First-principles data

Calculations on a (101̄1)-oriented rhombohedral Au₃SbS₃ surface (R3c) with r2SCAN yield a surface energy of 0.47 J m-2.